Simulation summary

SnF$_{4}$(001), ligand transfer F* + SiCl4 → Cl* + SiFCl3, which hands Cl to a top Sn atom (originally bonded to 6 F), 1.65 nm² slab cell | r2SCAN+rVV10 | equilibrium length of the newly formed Cl-Sn bond in the optimized product structure 2.27 Å